LDA gives Sn$_3$Si$_5$ (space group Amm2) a formation energy of 0.14 eV per atom.